First-principles data

formula, symmetry, theory, remark, result
BaPdAgGa, R3m, DFT-PBEsol, -, room-temperature resistivity 24.1 uOhm cm
Al2CO, "P-4m2, tetragonal", PET-OMAD-S (machine-learned potential), without LO-TO splitting, highest Γ-point phonon frequency 786 cm-1
LiNa2SbSeS3, "Cm, monoclinic", DFT-r2SCAN, -, lowest zone-center optical phonon frequency (negative if imaginary) 44.10 cm-1; mean electronic dielectric constant ε∞ 4.543; zero-frequency electronic refractive index (directional average) 2.131
AgInC4N4, "P-43m, cubic", DFT (LDA), -, calculated min. direct gap 4.045 eV